Calculated properties

r²SCAN+SOC predicts that tetragonal TlBO2 [P41] has a valence spin splitting of 18 meV, a conduction spin splitting of 10 meV and a conduction spin splitting coefficient α of 0.18 eV Å.
r²SCAN+SOC gives NaNbOCl4 [C2] a valence spin splitting of 1 meV and a conduction spin splitting of 0.00 meV.
r²SCAN+SOC predicts that CeCdI6 [P-31m] has a valence spin splitting of 0.00 meV, a valence spin splitting coefficient α of 0.00 eV Å, a conduction spin splitting of 0.00 meV and a conduction spin splitting coefficient α of 0.00 eV Å.
r²SCAN+SOC gives LiTl2AgSe2 [Ibam] a valence spin splitting of 0.00 meV, a valence spin splitting coefficient α of 0.00 eV Å, a conduction spin splitting of 0.00 meV and a conduction spin splitting coefficient α of 0.00 eV Å.
r²SCAN+SOC gives triclinic C7H9FN2O2 [P-1] a valence spin splitting of 0.00 meV, a valence spin splitting coefficient α of 0.00 eV Å, a conduction spin splitting of 0.00 meV and a conduction spin splitting coefficient α of 0.00 eV Å.
r²SCAN+SOC predicts that tetragonal CeCd(PO4)2 [I-4m2] has a valence spin splitting of 0.00 meV and a conduction spin splitting of 33 meV.
r²SCAN+SOC gives C18H18N4O8S2Zn [P-1] a valence spin splitting of 0.00 meV, a valence spin splitting coefficient α of 0.00 eV Å, a conduction spin splitting of 0.00 meV and a conduction spin splitting coefficient α of 0.00 eV Å.
r²SCAN+SOC gives Ba(AsF6)(BF4) [Pnma] a valence spin splitting of 0.00 meV, a valence spin splitting coefficient α of 0.00 eV Å, a conduction spin splitting of 0.00 meV and a conduction spin splitting coefficient α of 0.00 eV Å.
r²SCAN+SOC predicts that hexagonal La3ZnAlS7 [P63] has a valence spin splitting of 28 meV, a valence spin splitting coefficient α of 0.33 eV Å and a conduction spin splitting of 0.00 meV.
r²SCAN+SOC predicts that RbAcNb2O7 [P4/mmm] has a valence spin splitting of 0.00 meV, a valence spin splitting coefficient α of 0.00 eV Å, a conduction spin splitting of 0.00 meV and a conduction spin splitting coefficient α of 0.00 eV Å.
r²SCAN+SOC predicts that YI2Cl [C2/m] has a valence spin splitting of 0.00 meV, a valence spin splitting coefficient α of 0.00 eV Å, a conduction spin splitting of 0.00 meV and a conduction spin splitting coefficient α of 0.00 eV Å.
r²SCAN+SOC gives Ba6Bi2SbAs [P21/c] a valence spin splitting of 0.00 meV, a valence spin splitting coefficient α of 0.00 eV Å, a conduction spin splitting of 0.00 meV and a conduction spin splitting coefficient α of 0.00 eV Å.